DFT results

DD-r2SCANH run on H6AlO4Br (space group C2/c, monoclinic), Cl_{Br}, 1-in-4 replacement finished: theoretical widest gap near the Fermi level = 8.475 eV, theoretical gap between filled and empty levels = 8.475 eV
WC run on MgSr2PoO6 (space group C2/m, monoclinic), Va_{Sr} (q = 0), 30-atom supercell finished: theoretical widest gap near the Fermi level = 3.352 eV, theoretical gap between filled and empty levels = 0.000 eV
HSE06 hybrid DFT run on SnCdKCs (space group Amm2, orthorhombic), Va_{Cs} (q = 0), 32-atom supercell finished: theoretical widest gap near the Fermi level = 0.227 eV, largest spin moment on one atom = 0.197 μB
HSE06 hybrid DFT run on Cd2MgSeTe2 (space group Imm2, orthorhombic), Hg_{Cd} (next to 2 Se and 2 Te), 1-in-10 replacement finished: theoretical widest gap near the Fermi level = 1.686 eV, theoretical gap between filled and empty levels = 1.686 eV
HSE06 hybrid DFT run on AlGaHgTe4 (space group I-4, tetragonal) finished: theoretical widest gap near the Fermi level = 1.888 eV, theoretical gap between filled and empty levels = 1.888 eV
r2SCANh run on TaAlMg4O8 (space group F-43m, cubic), W_{Ta}, 1-in-4 replacement (remark: doubtful: the run may have ended in a false, metastable or unconverged electronic or spin state) finished: theoretical widest gap near the Fermi level = 3.654 eV, theoretical gap between filled and empty levels = 0.000 eV
TM run on ordered In0.5Ga0.125Al0.375N (space group Pm, monoclinic) finished: theoretical widest gap near the Fermi level = 0.936 eV, theoretical gap between filled and empty levels = 0.936 eV
AK13 run on Zn2CdMg3Te6 (space group Cm, monoclinic), Cd_{Mg} (q = 0) (site 3 of 3), 36-atom supercell finished: theoretical widest gap near the Fermi level = 2.564 eV, theoretical gap between filled and empty levels = 2.564 eV
HSE06 hybrid DFT run on ZrGeO4 (space group C2/c, monoclinic), Pb_{Zr}, 1-in-4 replacement finished: theoretical widest gap near the Fermi level = 3.232 eV, theoretical gap between filled and empty levels = 3.232 eV
r2SCAN+D3(BJ)-ATM run on Cd2AlBiO6 (space group R3), neutral Cd vacancy (site 1 of 2), 40-atom cell finished: theoretical widest gap near the Fermi level = 1.200 eV, theoretical gap between filled and empty levels = 0.000 eV
DD-RSH-CAM run on HfSi2C3 (space group P3m1, trigonal), Ta_{Si} (site 3 of 4), 1-in-16 replacement finished: theoretical widest gap near the Fermi level = 1.480 eV, theoretical gap between filled and empty levels = 0.000 eV, net spin moment of the cell = 1 μB, largest spin moment on one atom = 0.142 μB
DD-RSH-CAM run on InAsS4 (space group I-4, tetragonal) finished: theoretical widest gap near the Fermi level = 3.525 eV, theoretical gap between filled and empty levels = 3.525 eV
DFT-LDA run on GaAl2B3N6 (space group P31m, trigonal) finished: theoretical widest gap near the Fermi level = 3.985 eV, theoretical gap between filled and empty levels = 3.985 eV
optB88-vdW run on K₄ZnAsP (space group R3m), rubidium dopant on a potassium site (next to 3 As, 6 K and 1 P), 1 in 16 finished: theoretical widest gap near the Fermi level = 0.787 eV, theoretical gap between filled and empty levels = 0.787 eV
HISS run on Bi2Sb4S4Te5, Sn substituting for Bi (next to 2 S and 4 Te) in a sheet, 1 in 4 finished: theoretical widest gap near the Fermi level = 0.684 eV, theoretical gap between filled and empty levels = 0.214 eV, largest spin moment on one atom = 0.149 μB
DD-r2SCANH run on wurtz-stannite Cu2MgSiS4, Mo_{Si}, 1-in-4 replacement finished: theoretical widest gap near the Fermi level = 2.213 eV, theoretical gap between filled and empty levels = 2.213 eV, net spin moment of the cell = 2 μB, largest spin moment on one atom = 1.350 μB; vs lab value: undoped Cu2MgSiS4 (orthorhombic, Pmn21): band gap 3.2 eV
DD-r2SCANH run on ZnC4H2O4 (space group C2/c, monoclinic), Si_{C} (next to 1 H), 1-in-16 replacement finished: theoretical widest gap near the Fermi level = 5.316 eV, theoretical gap between filled and empty levels = 5.316 eV
r2SCAN0 run on PbSr4O5 (space group I4, tetragonal), Sn_{Pb}, 1-in-4 replacement finished: theoretical widest gap near the Fermi level = 4.341 eV, theoretical gap between filled and empty levels = 4.341 eV
r2SCAN meta-GGA run on SnPbLi2S2Se2 (space group C2, monoclinic), P_{S}, 1-in-8 replacement finished: theoretical widest gap near the Fermi level = 1.389 eV, theoretical gap between filled and empty levels = 0.385 eV
HSE06 hybrid DFT run on Ga3In4P3Sb4 (space group P1, triclinic), Al_{In} (site 2 of 4), 1-in-8 replacement finished: theoretical widest gap near the Fermi level = 0.760 eV, theoretical gap between filled and empty levels = 0.760 eV
HSE06 hybrid DFT run on Ba3SnS4 (space group Pmm2) finished: theoretical widest gap near the Fermi level = 1.396 eV, theoretical gap between filled and empty levels = 1.396 eV
GAM run on Nb2Ca2O7 (space group Fd-3m, cubic), Y_{Ca}, 1-in-8 replacement (remark: doubtful: the moment doesn't fit the electron count, so bands are partly filled on this k-mesh) finished: theoretical widest gap near the Fermi level = 1.768 eV, theoretical gap between filled and empty levels = 0.000 eV; vs lab value: undoped Nb2Ca2O7 (phase not stated): band gap 4.3 eV (powder)
r2SCAN meta-GGA run on ordered Sc0.25In0.25Al0.5N (space group P3m1, trigonal) finished: theoretical widest gap near the Fermi level = 1.502 eV, theoretical gap between filled and empty levels = 1.502 eV
HSE06 hybrid DFT run on orthorhombic ZrCaO3 (space group Pnma, orthorhombic), Ru_{Zr}, 1-in-8 replacement finished: theoretical widest gap near the Fermi level = 2.181 eV, theoretical gap between filled and empty levels = 2.181 eV, net spin moment of the cell = 2 μB, largest spin moment on one atom = 1.323 μB